Task: estimate the harmonic transition-state theory on rev-vdW-DF2 result for Ru(acac)3* ⟶ Ru(CH3C(O)CHC(CH2)O)(acac)2* + H* over Ru(0001) at a precoverage of 23.9 B nm⁻² (1.59 nm² cell, acac: acetylacetonate) (remark: this method missed its lab check on clean surfaces' barriers; the surface itself rearranges; the layer rearranges into a lower form than its reference; the search may have missed a lower arrangement of the layer; may be too fast, as any rise to the separated fragments isn't counted).
Answer: log10 k_fwd (s⁻¹) at 200 °C 1.6, log10 k_fwd (s⁻¹) at 300 °C 3.6, log10 k_fwd (s⁻¹) at 400 °C 5.0 and log10 of the reactive sticking coefficient at 300 °C -2.3

Task: estimate the harmonic transition-state theory on RPBE//rev-vdW-DF2 result for the reaction Ru(tmm)(CO)3* → Ru(tmm)(CO)2* + CO* on Al-terminated RuAl(100) precovered with 14.9 Al per nm² (1.61 nm² cell, tmm: trimethylenemethane) (remark: the surface itself rearranges; an adsorbed state may be short-lived; the saddle has no imaginary mode on a rigid slab; the layer is metastable; may be too fast, as any rise to the separated fragments isn't counted; the reactant is unbound in this method, so this means little).
Answer: log10 k_fwd (s⁻¹) at 200 °C 13.0, log10 k_fwd (s⁻¹) at 300 °C 13.1 and log10 k_fwd (s⁻¹) at 400 °C 13.1

Q: What does harmonic transition-state theory on RPBE//rev-vdW-DF2 give for the reaction MoCp(CO)2(NO)* + O* → Mo(CO)2(NO)* + cyclo[CH(O)CHCHCHCH]* on Mo(110) precovered with 4.6 O per nm² (1.75 nm² surface supercell) (remark: only an estimate, as no saddle converged; may be too fast, as any rise to the separated fragments isn't counted; further bonds break past the saddle)?
A: The log10 of the forward rate constant in s⁻¹ at 200 °C, per site at unit coverages is -36.4, the log10 of the forward rate constant in s⁻¹ at 300 °C, per site at unit coverages is -27.6 and the log10 of the forward rate constant in s⁻¹ at 400 °C, per site at unit coverages is -21.4.

Task: estimate the harmonic transition-state theory on optB88-vdW//rev-vdW-DF2 result for the surface reaction CH3CHCHC_ads → CH3CCHC_ads + H_ads on single-crystal Ir(100) (remark: the same calculation in rev-vdW-DF2 missed its lab check on barriers).
Answer: log10 k_fwd (s⁻¹) at 200 °C 6.9, log10 k_fwd (s⁻¹) at 300 °C 8.0, log10 k_fwd (s⁻¹) at 400 °C 8.7 and base-10 logarithm of the per-site reverse rate constant in s⁻¹ at 300 °C and unit coverages 5.7

Task: estimate the harmonic transition-state theory on rev-vdW-DF2 result for the reaction Rh(Cp)* + O* → Rh(cyclo[CCHCHCHCH])* + OH* on Rh(100) (remark: this method missed its lab check on barriers).
Answer: log10 of the forward rate constant in s⁻¹ at 200 °C, per site at unit coverages -1.3, log10 of the forward rate constant in s⁻¹ at 300 °C, per site at unit coverages 1.0 and log10 of the forward rate constant in s⁻¹ at 400 °C, per site at unit coverages 2.6

Q: What does harmonic transition-state theory on RPBE//rev-vdW-DF2 give for splitting of chemisorbed H2O into adsorbed OH and a hydrogen adatom on Al-terminated NiAl(100)?
A: The log10 k_fwd (s⁻¹) at 200 °C is 10.6, the log10 k_fwd (s⁻¹) at 300 °C is 10.9, the log10 k_fwd (s⁻¹) at 400 °C is 11.2, the base-10 logarithm of the per-site reverse rate constant in s⁻¹ at 300 °C and unit coverages is -1.7 and the log10 of the reactive sticking coefficient at 300 °C is -0.5.

Task: estimate the harmonic transition-state theory on optB88-vdW//rev-vdW-DF2 result for CoCl2* dissociation into CoCl* and Cl* on Si-terminated CoSi2(111) with 5.4 preadsorbed Co atoms per nm² (1.12 nm² surface supercell) (remark: the same calculation in rev-vdW-DF2 missed its lab check on clean surfaces' barriers).
Answer: log10 k_fwd (s⁻¹) at 200 °C 8.0, log10 k_fwd (s⁻¹) at 300 °C 8.8, log10 k_fwd (s⁻¹) at 400 °C 9.4, base-10 logarithm of the per-site reverse rate constant in s⁻¹ at 300 °C and unit coverages 10.2 and log10 of the reactive sticking coefficient at 300 °C 0.0

Q: What does harmonic transition-state theory on optB88-vdW//rev-vdW-DF2 give for the surface reaction CH3NCH2_ads → CH3NCH_ads + H_ads on single-crystal Ni(111) (remark: the same calculation in rev-vdW-DF2 missed its lab check on barriers)?
A: The log10 k_fwd (s⁻¹) at 200 °C is 10.8, the log10 k_fwd (s⁻¹) at 300 °C is 11.2, the log10 k_fwd (s⁻¹) at 400 °C is 11.5, the base-10 logarithm of the per-site reverse rate constant in s⁻¹ at 300 °C and unit coverages is 6.8 and the log10 of the reactive sticking coefficient at 300 °C is 0.0.

Q: What does harmonic transition-state theory on rev-vdW-DF2 give for the bond-scission step SiI3OCH(CH2N(CH3)2)(CH3)* -> SiI2OCH(CH2N(CH3)2)(CH3)* + I* on Ni/Si-terminated NiSi(010) in the b < a < c axis setting (remark: this method missed its lab check on barriers; the surface itself rearranges; it probably has a faster way to split)?
A: The log10 k_fwd (s⁻¹) at 200 °C is 10.8, the log10 k_fwd (s⁻¹) at 300 °C is 11.1, the log10 k_fwd (s⁻¹) at 400 °C is 11.4 and the base-10 logarithm of the per-site reverse rate constant in s⁻¹ at 300 °C and unit coverages is -4.4.

Task: estimate the harmonic transition-state theory on r2SCAN+rVV10//rev-vdW-DF2 result for the dissociation of Al(CH3CH(CH2)CH3)3Cl* into Al(CH3CH(CH2)CH3)2Cl* and CH3CH(CH2)CH3* on Al-terminated Ni2Al3(10-11) (remark: the same calculation in rev-vdW-DF2 missed its lab check on barriers; an earlier saddle may be higher).
Answer: log10 k_fwd (s⁻¹) at 200 °C 7.3, log10 k_fwd (s⁻¹) at 300 °C 8.3, log10 k_fwd (s⁻¹) at 400 °C 9.1 and base-10 logarithm of the per-site reverse rate constant in s⁻¹ at 300 °C and unit coverages -0.3

Task: estimate the harmonic transition-state theory on optB88-vdW//rev-vdW-DF2 result for the reaction CuI* → Cu* + I* on Al-terminated θ-CuAl2(001) precovered with 6.8 CH3 per nm² (1.46 nm² surface supercell) (remark: the same calculation in rev-vdW-DF2 missed its lab check on clean surfaces' barriers; the surface itself rearranges; the layer rearranges into a higher form than its reference, and a lower one may exist; no saddle, as the path falls straight to the products).
Answer: log10 k_fwd (s⁻¹) at 200 °C 9.9, log10 k_fwd (s⁻¹) at 300 °C 10.3, log10 k_fwd (s⁻¹) at 400 °C 10.5 and log10 of the reactive sticking coefficient at 300 °C, neglecting site blocking by the layer 0.0